Computed values

MoTaTi2C3 (P-1), P-1 order with 60% unlike pairs | DFT-HSE06 (remark: doubtful: it includes the strain energy of another functional's geometry) | energy relative to the P-1 order with 80% unlike pairs -8.855 meV/atom
CrBr2 (chromium dibromide) (Cmc2_1) | rVV10 (remark: not the ground state) | volume 27.1 Å³ per atom
WSrBa2O6 (C2/m), +2.25% biaxial strain in the (010) plane, other dimensions held | DFT-PBEsol | energy relative to the unstrained cell 11.31 meV/atom | mean in-plane stress, positive in tension 5.259 GPa
SnCaBaO4 (Cmc2_1) | GAM | electron effective mass 0.44 electron masses
Al2MgSe2Te2 (C2) | DFT-r2SCAN | electron effective mass 0.31 electron masses
WCuS4 (P2/c) | DFT-HSE06 | density of states within about 0.4 eV of the Fermi level 0.378 states/eV per atom
Sc2PtPdGa2 (P-6m2) | SevenNet-l3i5 (machine-learned potential) | volume 17.5 Å³ per atom
C5RuSe5 (C2/c) | r²SCAN+rVV10 | hole mass (harmonic mean over directions) 1.050 m_e
BiSnAu (R-3m) | r²SCAN+rVV10 | density of states within about 0.2 eV of the Fermi level 0.353 states/eV per atom | energy relative to the I4mm structure -26.95 meV/atom
InSbS2 (P4/mmm) | GAM | volume 25.3 Å³ per atom
Ti4PdCu (P4/mmm) | DFT-r2SCAN | density of states within about 0.2 eV of the Fermi level 0.529 states/eV per atom | shear modulus (Hill average) 57.04 GPa | Young's modulus (Hill average) 150.9 GPa | elastic constant C11 233.3 GPa | elastic constant C12 65.60 GPa | elastic constant C13 126.5 GPa
La2S2HF (Ama2) | PET-MAD-S 1.6+D3(BJ) (machine-learned potential) | shear modulus (Hill average) 44.09 GPa | Young's modulus (Hill average) 112.4 GPa | highest zone-centre vibration of the computed cell 1059 cm⁻¹ | energy relative to the P-6m2 order 0.439 meV/atom | Poisson's ratio (Hill average) 0.275 | longitudinal speed of sound in a polycrystal 5.135 km/s
Al2CuPt2MnTi2 (P-4m2) | MACE-MPA-0 (machine-learned potential) | bulk modulus 153 GPa
TiLa2CaO6 (R-3) | DFT-HSE06 | density 5.645 g/cm³ | mean distance to the nearest neighbour 2.074 Å | lattice constant a 5.849 Å | lattice constant c 13.75 Å | mean distance from the Ti site to its 6 nearest neighbours 1.963 Å
SrIrNi (Imma), +1.6% uniaxial strain along [100], other dimensions held | PET-OMat-S (machine-learned potential) | energy relative to the unstrained cell 3.126 meV/atom | uniaxial stress, positive in tension 3.382 GPa
Ni2Pt3CoSi3 (Imm2), +1% uniaxial strain along [001] | DFT-PBEsol | volume 13.2 Å³ per atom